{"compound": "Sc3Hf2ZrRu3Ir3", "space_group": "Imm2", "system": "-1.5% biaxial strain in the (010) plane", "method": "DFT (r2SCAN)", "volume [Å³ per atom]": 17}